First-principles data

1. ZrCl2I2 in C2/c: DFT (LDA) (remark: doubtful: it includes the strain energy of another functional's geometry) formation energy -1.65 eV per atom